Calculated properties

Q: What does isotropic Eliashberg theory in r²SCAN give for LiNbPdTi [P4/nmm] (spin-orbit: if heavy)?
A: The r2SCAN superconducting transition temperature from isotropic Eliashberg theory including any spin-orbit correction is 1.9 K.

Task: estimate the isotropic Eliashberg theory in r²SCAN result for CoBe4 [I4/m] (spin-orbit: if heavy).
Answer: r2SCAN superconducting transition temperature from isotropic Eliashberg theory including any spin-orbit correction 1.5 K

Task: estimate the Eliashberg theory (on r²SCAN's linear response, with PBEsol's spin-orbit correction) result for BiC4Li4 [R-3m] (spin-orbit: if heavy).
Answer: r2SCAN superconducting transition temperature from isotropic Eliashberg theory including any spin-orbit correction 1.1 K, Tc (anisotropic Eliashberg, r2SCAN, any SOC correction included) 1.1 K, electron-phonon coupling constant λ 0.42, ωln 59.9 meV, γ (r2SCAN, with SOC correction if any) 2.68 mJ/(mol K²) and intrinsic London penetration depth from r²SCAN, with any correction for spin-orbit coupling 68 nm

Task: estimate the isotropic Eliashberg theory in r²SCAN result for BeNV3 [Cmcm] (spin-orbit: if heavy).
Answer: r2SCAN superconducting transition temperature from isotropic Eliashberg theory including any spin-orbit correction 0.5 K

Task: estimate the isotropic Eliashberg theory in r²SCAN result for La2Y [I4/mmm] (spin-orbit: if heavy) (remark: relaxed again to a volume 9% larger than its try's).
Answer: r2SCAN superconducting transition temperature from isotropic Eliashberg theory including any spin-orbit correction 11.5 K

Task: estimate the Eliashberg theory (on r²SCAN's linear response, with PBEsol's spin-orbit correction) result for CsPdTe [Pnma] (spin-orbit: if heavy).
Answer: r2SCAN superconducting transition temperature from isotropic Eliashberg theory including any spin-orbit correction 0.0 K, Tc (anisotropic Eliashberg, r2SCAN, any SOC correction included) 0.0 K, r2SCAN e-ph coupling parameter λ (incl. SOC correction, if any) 0.26, logarithmic moment ω_log of the Eliashberg spectral function at the r2SCAN level, after any spin-orbit correction 6.9 meV, γ (r2SCAN, with SOC correction if any) 2.37 mJ/(mol K²) and λ × mean-squared phonon energy from r2SCAN (SOC correction included, if any) 30 meV²

Task: estimate the Eliashberg theory (on r²SCAN's linear response, with PBEsol's spin-orbit correction) result for BaPPtSi2 [I4mm] (spin-orbit: if heavy).
Answer: r2SCAN superconducting transition temperature from isotropic Eliashberg theory including any spin-orbit correction 1.2 K, Tc (anisotropic Eliashberg, r2SCAN, any SOC correction included) 1.3 K, r2SCAN e-ph coupling parameter λ (incl. SOC correction, if any) 0.49, logarithmic moment ω_log of the Eliashberg spectral function at the r2SCAN level, after any spin-orbit correction 18.7 meV, γ (r2SCAN, with SOC correction if any) 3.94 mJ/(mol K²) and intrinsic London penetration depth from r²SCAN, with any correction for spin-orbit coupling 53 nm

Q: What does Eliashberg theory (on r²SCAN's linear response, with PBEsol's spin-orbit correction) give for 1T-TiTe2 [P-3m1] (spin-orbit: if heavy)?
A: The r2SCAN superconducting transition temperature from isotropic Eliashberg theory including any spin-orbit correction is 0.0 K, the Tc (anisotropic Eliashberg, r2SCAN, any SOC correction included) is 0.0 K, the r2SCAN e-ph coupling parameter λ (incl. SOC correction, if any) is 0.30, the logarithmic moment ω_log of the Eliashberg spectral function at the r2SCAN level, after any spin-orbit correction is 14.0 meV, the γ (r2SCAN, with SOC correction if any) is 3.70 mJ/(mol K²) and the λ × mean-squared phonon energy from r2SCAN (SOC correction included, if any) is 79 meV².